Crystal & Symmetry & Method & Result \\
\hline
SnPb$_5$Se$_5$S & #6 & PET-OMat-S (machine-learned potential) & ω$_{max}$(Γ) of the simulation cell 172.7 cm^-1; E$_{mix}$ (ref. Pb$_5$SnS$_6$ and Pb$_5$SnSe$_6$, both P2/m) 4.148 meV per atom \\
1T-TiS2 & P-3m1 & r²SCAN+D3(BJ) & ω$_{max}$(Γ) of the simulation cell 383.1 cm^-1 \\
BaSr2RuSb2O6 & P3m1 & MACE-MPA-0 (machine-learned potential) & ω$_{max}$(Γ) of the simulation cell 463.5 cm^-1 \\
BaPbCa$_2$SbBiS & #107 & MACE-MPA-0 (machine-learned potential) & ω$_{max}$(Γ) of the simulation cell 321.2 cm^-1 \\
Al$_2$Ga$_4$P$_4$SbAs & #65 & SevenNet-l3i5 (machine-learned potential) & ω$_{max}$(Γ) of the simulation cell 345.3 cm^-1 \\
TlInAl2Po4 & I422 & r²SCAN & ω$_{max}$(Γ) of the simulation cell 304.3 cm^-1 \\
GaNiZr$_4$ & #124 & GGA-PBEsol & ω$_{max}$(Γ) of the simulation cell 241.6 cm^-1 \\
InSbTe$_2$S & #8 & rVV10 & ω$_{max}$(Γ) of the simulation cell 235.7 cm^-1 \\
ordered Li$_4$Sn$_{0.5}$Ge$_{0.5}$O$_4$ & #38 & GGA-PBEsol & ω$_{max}$(Γ) of the simulation cell 720.9 cm^-1; E$_{mix}$ (ref. Li$_4$GeO$_4$ and Li$_4$SnO$_4$, both Cmcm) 4.099 meV per atom \\
AuCuRb$_2$I$_4$Br$_2$ & #69 & PET-OMat-S (machine-learned potential) & ω$_{max}$(Γ) of the simulation cell 253.6 cm^-1 \\
K2AuBr5 & C2/m & SevenNet-l3i5+D3(BJ) (machine-learned potential) & ω$_{max}$(Γ) of the simulation cell 212.9 cm^-1 \\
ordered Mg$_{0.5}$Cd$_{0.5}$Pt$_2$Ga & #65 & PET-MAD-S 1.6 (machine-learned potential) & ω$_{max}$(Γ) of the simulation cell 299.9 cm^-1 \\
Hg$_3$BeTe$_2$S$_2$ & #38 & PET-OMat-S (machine-learned potential) & ω$_{max}$(Γ) of the simulation cell 417.1 cm^-1 \\
AgNa$_5$As$_2$S$_8$ & #6 & PET-OMAD-S (machine-learned potential) & ω$_{max}$(Γ) of the simulation cell 420.3 cm^-1; E$_{mix}$ (ref. Ag$_3$AsS$_4$ and Na$_3$AsS$_4$, both Pmn21) 6.786 meV per atom \\
CrPdNa$_2$F$_7$ & #74 & PET-OMat-S (machine-learned potential) & ω$_{max}$(Γ) of the simulation cell 534.1 cm^-1 \\
NaLi3S4 & C222 & optB88-vdW & ω$_{max}$(Γ) of the simulation cell 492.6 cm^-1 \\
Hg$_2$CdZn$_3$O$_6$ & #8 & MACE-MPA-0 (machine-learned potential) & ω$_{max}$(Γ) of the simulation cell 641.1 cm^-1; E$_{mix}$ (ref. Cd$_2$HgO$_3$ and Zn$_2$HgO$_3$, both R$\bar{3}$m) 15.02 meV per atom \\
DyLiRbCsBr$_6$ & #47 & PET-OMat-S (machine-learned potential) & ω$_{max}$(Γ) of the simulation cell 189.7 cm^-1 \\
Hf$_2$Sr$_2$PbBaS$_8$ & #38 & PET-OMat-S (machine-learned potential) & ω$_{max}$(Γ) of the simulation cell 464.5 cm^-1 \\
ordered Pb$_4$CdTe$_{1.5}$S$_{0.5}$Se$_3$ & #6 & PET-OMat-S (machine-learned potential) & ω$_{max}$(Γ) of the simulation cell 193.8 cm^-1; E$_{mix}$ (ref. Pb$_4$CdS$_2$Se$_3$ and Pb$_4$CdTe$_2$Se$_3$, both R3m) 4.052 meV per atom \\
InLi$_2$SbSe$_4$ & #119 & MACE-MPA-0 (machine-learned potential) & ω$_{max}$(Γ) of the simulation cell 179.9 cm^-1 \\
Ba3SrTaNbO9 & P3m1 & SevenNet-l3i5 (machine-learned potential) & ω$_{max}$(Γ) of the simulation cell 800.4 cm^-1 \\
Cd3Hg5Be2S2Te8 & Pm & PET-OMAD-S (machine-learned potential) & ω$_{max}$(Γ) of the simulation cell 462.4 cm^-1; E$_{mix}$ (ref. Cd$_4$BeSTe$_4$ and Hg$_4$BeSTe$_4$, both R3m) -2.427 meV per atom \\
MnGdSb$_2$O$_8$ & #3 & SevenNet-0 (machine-learned potential) & ω$_{max}$(Γ) of the simulation cell 655.6 cm^-1 \\